crystal; space group; case; functional; result
V2TaNbO8; Immm, orthorhombic; +0.8% uniaxial strain along [001]; SevenNet-0 (machine-learned potential); "strain-induced change in total energy 0.238 meV/atom; longitudinal stress in uniaxial tension (+) or compression (−) 0.874 GPa"
InAl4P5; R3m, rhombohedral; -0.5% uniaxial strain along [0001]; PET-OMat-S (machine-learned potential); mean atomic volume 21.8 A^3/atom
TiPBr; -; sheet, +3% uniaxial strain in its plane, at right angles to a shortest lattice vector, other dimensions held; optB88-vdW; vacuum work function 5.50 eV
TaNbAsP; Imm2; -3% uniaxial strain along [100]; DFT-PBEsol; "lattice parameter a 3.260 Å; cell length b 3.430 Å; c 11.55 Å; mass density 9.763 g/cc; mean NN distance 2.527 Å; minimum first-shell coordination distance d_min of P 2.498 Å"